DFT results

With HSE, we obtain for interstitial B in amorphous HfO₂ and amorphous SiO₂ layers between TiN(001) electrodes, with O in excess by 1.7 per nm² (1.5 Å from the electrode's outer plane at interface 1 (with the amorphous HfO2), 8.6×10¹³ per cm²) (remark: one site in one model; includes a wider rearrangement of the stack; only its sign was checked against measurements) a Δφ_bn (positive if EWF rises) of -0.49 eV.